DFT results

r²SCAN predicts that trigonal Sc3Ni2Ir (P-3m1, no. 164) (remark: the crystal is unstable) has a negative of the reaction energy for H2 uptake of 1.88 eV per molecule. r²SCAN predicts that MgZr2Ag (P4mm) (remark: the crystal is unstable) has a negative of the reaction energy for H2 uptake of 1.98 eV per molecule. r²SCAN predicts that tetragonal Zr4CuGe (I422, no. 97) (remark: the crystal is unstable) has a negative of the reaction energy for H2 uptake of 1.97 eV per molecule. r²SCAN gives cubic Zr6ZnSn (Fm-3m, no. 225) (remark: the crystal is unstable) a negative of the reaction energy for H2 uptake of 1.98 eV per molecule. r²SCAN gives Zr6CoBi2 (P-62m) a negative of the reaction energy for H2 uptake of 1.62 eV per molecule and a first-step H2 uptake by mass of 0.46 %. r²SCAN gives Sc4Ni3Si (Pmm2) (remark: the crystal is unstable) a negative of the reaction energy for H2 uptake of 2.25 eV per molecule. r²SCAN predicts that tetragonal Zr4Ir (I4/m, no. 87) (remark: the crystal is unstable) has a negative of the reaction energy for H2 uptake of 2.24 eV per molecule. r²SCAN predicts that A15 Nb3Sn (Pm-3n) has a negative of the reaction energy for H2 uptake of 1.14 eV per molecule and a first-step H2 uptake by mass of 0.25 %.